At the DFT (r2SCAN) level, AgCNSe (Pnnm, #58) ((010)-plane biaxial strain: -1.2%) shows a computed smallest direct gap of 2.341 eV. At the DFT (r2SCAN) level, Ti2RuNiBi2 (I-42d, #122) shows a computed smallest direct gap of 0.640 eV.